V4SnC2P (P-6m2) / r²SCAN / average V Bader charge: 1.31 e / average Sn Bader charge: -0.58 e / average C Bader charge: -1.78 e / average P Bader charge: -1.09 e
Y3Ni4Si4 (Immm) / r²SCAN / average Y Bader charge: 1.74 e / average Ni Bader charge: -0.82 e / average Si Bader charge: -0.49 e
CaCu (R-3m) / r²SCAN+rVV10 / average Ca Bader charge: 1.01 e / average Cu Bader charge: -1.01 e
Ca5AgGa4 (P4/mmm) / r²SCAN / average Ca Bader charge: 1.31 e / average Ag Bader charge: -1.27 e / average Ga Bader charge: -1.32 e
Ti2RhPt5 (Pbam) / r²SCAN / average Ti Bader charge: 1.68 e / average Rh Bader charge: -0.28 e / average Pt Bader charge: -0.62 e
C40H24F4N2O8Rh2 (P-1) / r²SCAN+rVV10 / average N Bader charge: -1.24 e / average H Bader charge: 0.09 e / average Rh Bader charge: 1.10 e / average C Bader charge: 0.26 e / average O Bader charge: -1.17 e / average F Bader charge: -0.69 e
RhIrB (P21/m) / r²SCAN / average Rh Bader charge: -0.06 e / average Ir Bader charge: -0.24 e / average B Bader charge: 0.30 e
Ag6RuCl12 (R-3) / r²SCAN+rVV10 / average Ag Bader charge: 0.72 e / average Ru Bader charge: 1.40 e / average Cl Bader charge: -0.47 e
Y2ScPt9 (P4/mmm) / r²SCAN / average Y Bader charge: 1.80 e / average Sc Bader charge: 1.72 e / average Pt Bader charge: -0.59 e
Y3MnFe8 (R3m) / r²SCAN / average Y Bader charge: 1.42 e / average Mn Bader charge: 0.22 e / average Fe Bader charge: -0.56 e
CaCuCrS3 (P2_1/m) / r²SCAN / average Ca Bader charge: 1.52 e / average Cu Bader charge: 0.40 e / average Cr Bader charge: 1.41 e / average S Bader charge: -1.11 e
C22H36N2O8S2 (P-1) / r²SCAN+rVV10 / average C Bader charge: 0.08 e / average H Bader charge: 0.12 e / average O Bader charge: -1.34 e / average N Bader charge: -1.17 e / average S Bader charge: 3.38 e